DFT results

At the r2SCAN+rVV10 level, cubic Pd$_{4}$SnSb$_{12}$ (space group No. 204) shows a formation energy per atom of -0.2 eV per atom. At the r2SCAN+rVV10 level, monoclinic BaZrS$_{3}$ (space group No. 9) shows a formation energy per atom of -2.1 eV per atom. At the r2SCAN+U level, SrNpO3 (space group Imma) shows a formation energy per atom of -3.4 eV per atom. According to r2SCAN meta-GGA, hexagonal La$_{3}$PdCu$_{2}$In$_{3}$ (space group No. 189) has a formation energy per atom of -0.6 eV per atom. At the r2SCAN+rVV10 level, RbLaSnS4 (space group P21/m) shows a formation energy per atom of -1.5 eV per atom. According to r2SCAN+rVV10, triclinic C$_{13}$H$_{16}$BF$_{2}$NO$_{3}$ (space group No. 1) has a formation energy per atom of -0.5 eV per atom. According to r2SCAN+rVV10, orthorhombic TlYHgS$_{3}$ (space group No. 63) has a formation energy per atom of -1.2 eV per atom. According to r2SCAN meta-GGA, hexagonal Ac$_{3}$NpO$_{6}$Cl$_{3}$ (space group No. 176) has a formation energy per atom of -3.4 eV per atom. According to r2SCAN meta-GGA, tetragonal Ag$_{2}$CuInS$_{4}$ (space group No. 82) has a formation energy per atom of -0.3 eV per atom. At the r2SCAN meta-GGA level, La2Au3ZnIn4 (space group P-4m2) shows a formation energy per atom of -0.6 eV per atom. According to r2SCAN meta-GGA, tetragonal Sc$_{5}$GaTe$_{4}$ (space group No. 87) has a formation energy per atom of -1.2 eV per atom. According to r2SCAN meta-GGA, Pb3Ga10GeO20 (space group C2/m) has a formation energy per atom of -1.9 eV per atom. At the r2SCAN+rVV10 level, trigonal KInSnCl$_{6}$ (space group No. 149) shows a formation energy per atom of -1.6 eV per atom. According to r2SCAN+rVV10, RbPtBi (space group C2/m) has a formation energy per atom of -0.4 eV per atom. According to r2SCAN+rVV10, C8H11CdN9O10 (space group P-1) has a formation energy per atom of -0.4 eV per atom. At the r2SCAN meta-GGA level, CuZnP (space group C2) shows a formation energy per atom of -0.1 eV per atom. According to r2SCAN meta-GGA, monoclinic LaYCo$_{2}$Sn$_{2}$C (space group No. 8) has a formation energy per atom of -0.5 eV per atom. According to r2SCAN+rVV10, triclinic C$_{7}$H$_{7}$KO$_{6}$S (space group No. 2) has a formation energy per atom of -0.7 eV per atom. According to r2SCAN meta-GGA, monoclinic Cu$_{5}$Zn (space group No. 12) has a formation energy per atom of 0.0 eV per atom. According to r2SCAN meta-GGA, Ta2RuRh (space group C2/m) has a formation energy per atom of -0.4 eV per atom. According to r2SCAN+rVV10, monoclinic Na$_{2}$ZrSn$_{3}$Se$_{6}$ (space group No. 12) has a formation energy per atom of -1.0 eV per atom. According to r2SCAN meta-GGA, Cu2CeSi2 (space group #139) has a formation energy per atom of -0.6 eV per atom. At the r2SCAN meta-GGA level, orthorhombic AgF (space group No. 63) shows a formation energy per atom of -1.1 eV per atom. Measurements on AgF (NaCl type, Fm-3m) find a formation enthalpy of -48.5 kcal/mol, or -1.05 eV/atom (298 K). At the r2SCAN+U level, BaFe2O(BO3)2 (space group R32) shows a formation energy per atom of -2.4 eV per atom. At the r2SCAN meta-GGA level, Na3Ti2O2(PO4)2F (space group Fmm2) shows a formation energy per atom of -2.8 eV per atom. At the r2SCAN meta-GGA level, hexagonal PrZn$_{5}$ (space group No. 191) shows a formation energy per atom of -0.3 eV per atom. At the r2SCAN+rVV10 level, AgCu2TaSe4 (space group P-42m) shows a formation energy per atom of -0.5 eV per atom. At the r2SCAN+rVV10 level, monoclinic C$_{7}$H$_{17}$CoF$_{3}$N$_{5}$O$_{6}$S (space group No. 4) shows a formation energy per atom of -0.7 eV per atom. At the r2SCAN meta-GGA level, tetragonal Li$_{2}$HgSiO$_{4}$ (space group No. 121) shows a formation energy per atom of -2.1 eV per atom. According to r2SCAN meta-GGA, Sc5Ga6Al (space group Immm) has a formation energy per atom of -0.6 eV per atom. At the r2SCAN+rVV10 level, C10H13Cl3S2Se (space group P-1) shows a formation energy per atom of -0.1 eV per atom. According to r2SCAN meta-GGA, monoclinic Sr$_{2}$ZnNpO$_{6}$ (space group No. 12) has a formation energy per atom of -2.9 eV per atom.